Simulation summary

Calculations on the band of the Si-C stretch of CH3 bonded to Si (mixed with the rock of CH3 bonded to Ru and Si; one mode per cell) at the reacting site before the step Cl* + SiMe3* → SiMe3Cl (earlier: SiMe3Cl dissociates at its bond to Cl) on bare Ru(0001) (1.0 nm² cell) with r2SCAN+rVV10 (remark: such values missed their lab check in r2SCAN+rVV10) yield a harmonic frequency of 666 1/cm.
With ωB97M-V//ωB97X-D3(BJ), we obtain for the gas-phase dissociation PF2⁻ → PF + F⁻ (remark: not checked against measurements) a fragmentation energy at 0 K of 2.63 eV.
With rev-vdW-DF2 on r2SCAN+rVV10 geometries, we obtain for the reaction Ga-O + H2 → Ga-H + H-O of one molecule with one Ga-O bond in InGaZnO₄ in non-crystalline form (at one 2.01 Å bond picked as typical, with the attacked Ga bonded to 5 O, and the leaving O to 2 Ga and 2 Zn at angles of 89°, 106° and 126° to the bond) (remark: the same calculation in r2SCAN+rVV10 missed its lab check on reaction energies; a learned potential made the glass; other bonds change too; the search is unsure in glasses with a metal; reducing the cations instead may be far more favourable) a ΔE_r with respect to the isolated gas molecule and the empty glass host (exothermic if < 0) of 1.28 eV.
Calculations on an Au interstitial defect (Auᵢ) in 4H-SiC (net spin 1 μB at charge +2 and 0 μB at charge +1, in a metastable form at charge +1) with r2SCAN meta-GGA (remark: such barriers missed their lab check, and real ones can be far lower) yield a classical hole-capture energy barrier from the crossing of the configuration-coordinate curves, initial charge +1 of 0.01 eV and a Marcus-theory energy barrier to hole capture, initial charge +1 of 0.01 eV.
Calculations on a two-atom system of uncharged Cl and Y in free space (lowest electronic state found) with scalar-relativistic r2SCAN yield an excitation energy from the lowest to the next electron configuration found at 0.2 Å of 0.72 eV, an excitation energy from the lowest to the next electron configuration found at 0.25 Å of 0.47 eV, an excitation energy from the lowest to the next electron configuration found at 0.3 Å of 0.29 eV, an excitation energy from the lowest to the next electron configuration found at 0.35 Å of 0.24 eV, an excitation energy from the lowest to the next electron configuration found at 0.4 Å of 0.97 eV and an excitation energy from the lowest to the next electron configuration found at 0.9 Å of 0.64 eV.
Calculations on N-site Sb (Sb_{N}) in beta-Si₃N₄ (on the N site with 3 Si neighbours at a mean 1.74 Å, net spin 1 μB at charge +3 and 0 μB at charge +2, in a metastable form at charge +2) with HSE06 hybrid DFT (remark: it has rearranged away from the named sites; such values missed their lab check) yield a full width at half maximum of the emission band at 0 K for electron capture at charge +3 of 0.52 eV.
With r2SCAN meta-GGA, we obtain for the I2 stacking fault on (0001) in hexagonal Re in P6₃/mmc (under 2% compressive biaxial strain in the plane) (remark: not checked against measurements) a fault energy per unit area of 208 mJ/m².
Calculations on the reaction Mo(MeCp)(CO)2(NO) → O* + C8H7MoNO2* (Mo(MeCp)(CO)2(NO) = dicarbonyl(methylcyclopentadienyl)(nitrosyl)molybdenum) at a full inhibitor layer of acetic acid (bound by AcOH → C2H3O2* + ½ H2; 7.4 per nm²) on bare W(110) surface (1.48 nm² cell, gas at 10 Pa) with transition-state theory on r2SCAN+rVV10 (remark: not checked against measurements; from a constrained structure, not a true saddle; the inhibitors move aside, over an unknown barrier; with estimated vibrations) yield a log10 of the pre-exponential factor for the reaction from the adsorbed state in s⁻¹ at 250 °C of 8.9 and a common logarithm of the forward reaction rate coefficient (per second, from the adsorbed state) at 250 °C of -30.9.
With detailed balance with unit sticking on optB88-vdW//rev-vdW-DF2, we obtain for SiHI3 adsorbed on Si-terminated MnP-type RhSi(011) (axes b < a < c) (remark: the same calculation in rev-vdW-DF2 missed its lab check on binding energies; some starts fell apart, so it may be short-lived) a log₁₀ of the desorption rate coefficient in s⁻¹ at 200 °C of 7.4, a log₁₀ of the desorption rate coefficient in s⁻¹ at 300 °C of 9.0 and a log₁₀ of the desorption rate coefficient in s⁻¹ at 400 °C of 10.2.
Calculations on the reaction O-H* + SiMe2Cl2 → O-SiMe2Cl* + HCl (SiMe2Cl2 = dichlorodimethylsilane) on methylated amorphous SiO₂ with 2.8 × 10¹⁴ Si-CH₃/cm² and 1.4 × 10¹⁴ OH/cm² (SiOCH model) (1.45 nm² cell, gas at 10 Pa) with transition-state theory on r2SCAN+rVV10 (remark: this method missed its lab check on sticking probabilities; one patch of a glass that a learned potential made; the slab may have a lower form) yield an activation energy of the reaction from the adsorbed state, from the local Arrhenius slope at 250 °C of 1.11 eV, a log10 of the pre-exponential factor for the reaction from the adsorbed state in s⁻¹ at 250 °C of 11.6, a common logarithm of the forward reaction rate coefficient (per second, from the adsorbed state) at 250 °C of 0.9, a base-10 logarithm of the reverse rate coefficient in s⁻¹ at 250 °C of -1.1 and a log10 of the probability of reaction per gas-surface collision at 250 °C of -10.8.
With PBEsol + Kubo-Greenwood, we obtain for randomly placed Cl atoms on N sites in Ta2N in P-3m1 (6.1 per 100 lattice sites, or 18% of the N sites, atoms at rest, averaged over directions) (remark: not checked against measurements; many defects may have changed form on relaxing; not fully relaxed) a ρ_0 of 104 micro-ohm cm and a ratio of residual resistivity ρ_0 to defect content of 17 μΩ cm per % of sites.
Calculations on an O atom (bonded to 4 In; 3.54 Å from the defect) at interstitial H (charge +1; as a hydroxyl; nearest metals In at 2.4 Å, In at 2.4 Å, In at 2.8 Å, In at 2.9 Å and In at 3.3 Å) in amorphous In2O3 with r2SCAN meta-GGA (remark: such values missed their lab check; a learned potential made the glass) yield a ¹⁷O C_Q of -2.17 MHz and an EFG asymmetry parameter η of 0.66.
With rev-vdW-DF2//r2SCAN+rVV10, we obtain for AlCl₃ adsorption on chlorinated monoclinic HfO₂(-111) bearing 2.3 μ1-Cl and 6.9 μ2-Cl per nm² (coverage 0.76 per nm², intact) (remark: not checked against measurements) an adsorption energy with respect to 1/2 Al₂Cl₆(g) of -0.25 eV.
Calculations on the reaction of Si(OH)₃(OS(O)₂(OH)) with H₂O in water to yield H₂SO₄ and Si(OH)₄ (undissociated molecules at 1 mol/L in pure water, no explicit solvent) with LC-ωPBE-D3(BJ)/SMD//B3LYP-D4 (remark: checked against only a few measurements) yield a change in Gibbs energy on reaction at 25 °C of -12.9 kJ mol⁻¹.
Calculations on an isolated pair of neutral Ga and Zr atoms (lowest electronic state found) with scalar-relativistic r2SCAN yield a HOMO energy at 2.2 Å of -3.84 eV and a HOMO energy at 2.4 Å of -3.81 eV.
With HSE06 on r2SCAN geometries, we obtain for a Zn atom (bonded to 4 O; 3.83 Å from the defect) at interstitial H (charge -1; as H on metal; nearest metals Ga at 1.7 Å, Zn at 2.0 Å, Zn at 2.4 Å, Zn at 2.8 Å and Zn at 3.2 Å) in amorphous In-Ga-Zn oxide (In:Ga:Zn = 2:1:3) (remark: such values missed their lab check; a learned potential made the glass; usually not the lowest form at this charge) a ⁶⁷Zn quadrupolar coupling constant C_Q of 10.1 MHz.